DFT results

monoclinic CsK$_{2}$WF$_{6}$ (space group P2$_{1}$/c, monoclinic) | r2SCAN+U | field gradient Vzz (Cs) -13.4 ×10²¹ V/m² | field gradient's asymmetry (Cs) 0.43 | quadrupole coupling size (Cs) 1.12 MHz | highest NQR line (Cs) 0.234 MHz | field gradient Vzz (K) -1.86 ×10²¹ V/m² | field gradient's asymmetry (K) 0.78
monoclinic C$_{6}$H$_{12}$ClNO$_{3}$ (space group P2$_{1}$, monoclinic) | r2SCAN+rVV10 | field gradient Vzz (N) 2.67 ×10²¹ V/m² | field gradient's asymmetry (N) 0.12 | quadrupole coupling size (N) 1.32 MHz | highest NQR line (N) 1.03 MHz | field gradient Vzz (Cl) -2.65 ×10²¹ V/m² | field gradient's asymmetry (Cl) 0.82
triclinic FrVS$_{3}$ (space group P-1, triclinic) | r2SCAN+rVV10 | field gradient Vzz (Fr) 10.6 ×10²¹ V/m² | field gradient's asymmetry (Fr) 0.56 | field gradient Vzz (V) -4.68 ×10²¹ V/m² | field gradient's asymmetry (V) 0.55 | quadrupole coupling size (V) 5.89 MHz | highest NQR line (V) 1.22 MHz
Sc3CuGe3 (space group C2/m) | r2SCAN meta-GGA | field gradient Vzz (Cu) 1.49 ×10²¹ V/m² | field gradient's asymmetry (Cu) 0.16 | quadrupole coupling size (Cu) 7.91 MHz | highest NQR line (Cu) 3.97 MHz
rhombohedral CaAg$_{4}$ZnGa$_{2}$ (space group R-3m, rhombohedral) | r2SCAN meta-GGA | field gradient Vzz (Ca) -0.19 ×10²¹ V/m² | field gradient's asymmetry (Ca) 0.00 | quadrupole coupling size (Ca) 0.191 MHz | highest NQR line (Ca) 0.041 MHz | field gradient Vzz (Zn) 0.56 ×10²¹ V/m² | field gradient's asymmetry (Zn) 0.00
tetragonal SrMg$_{2}$Pd$_{2}$ (space group I4/mmm, tetragonal) | r2SCAN meta-GGA | field gradient Vzz (Sr) -0.18 ×10²¹ V/m² | field gradient's asymmetry (Sr) 0.00 | quadrupole coupling size (Sr) 1.34 MHz | highest NQR line (Sr) 0.224 MHz
SrCaCu2Zn2 (space group P-3m1) | r2SCAN meta-GGA | field gradient Vzz (Sr) -4.48 ×10²¹ V/m² | field gradient's asymmetry (Sr) 0.00 | quadrupole coupling size (Sr) 33.0 MHz | highest NQR line (Sr) 5.51 MHz | field gradient Vzz (Ca) -0.83 ×10²¹ V/m² | field gradient's asymmetry (Ca) 0.00
LiCdWF8 (space group I-4) | r2SCAN+U | field gradient Vzz (Li) 0.198 ×10²¹ V/m² | field gradient's asymmetry (Li) 0.00 | quadrupole coupling size (Li) 0.191 MHz | highest NQR line (Li) 0.096 MHz | field gradient Vzz (Cd) -2.95 ×10²¹ V/m² | field gradient's asymmetry (Cd) 0.00
triclinic C$_{10}$H$_{14}$Cd$_{2}$Cl$_{4}$CuN$_{4}$O$_{8}$ (space group P-1, triclinic) | r2SCAN+rVV10 | field gradient Vzz (Cu) -15.5 ×10²¹ V/m² | field gradient's asymmetry (Cu) 0.17 | quadrupole coupling size (Cu) 82.6 MHz | highest NQR line (Cu) 41.5 MHz | field gradient Vzz (Cd) 3.48 ×10²¹ V/m² | field gradient's asymmetry (Cd) 0.15
rammelsbergite (NiAs2) (space group Pnnm) | r2SCAN meta-GGA | field gradient Vzz (Ni) 0.72 ×10²¹ V/m² | field gradient's asymmetry (Ni) 0.38 | quadrupole coupling size (Ni) 2.82 MHz | highest NQR line (Ni) 1.44 MHz | field gradient Vzz (As) 7.03 ×10²¹ V/m² | field gradient's asymmetry (As) 0.38
monoclinic Ca$_{3}$Y$_{2}$Sb$_{3}$O$_{14}$ (space group C2/m, monoclinic) | r2SCAN meta-GGA | field gradient Vzz (Y) 12.7 ×10²¹ V/m² | field gradient's asymmetry (Y) 0.75
orthorhombic ZrRuSi (space group Pnma, orthorhombic) | r2SCAN meta-GGA | field gradient Vzz (Zr) -3.94 ×10²¹ V/m² | field gradient's asymmetry (Zr) 0.09 | quadrupole coupling size (Zr) 16.7 MHz | highest NQR line (Zr) 5.02 MHz | field gradient Vzz (Ru) 5.25 ×10²¹ V/m² | field gradient's asymmetry (Ru) 0.70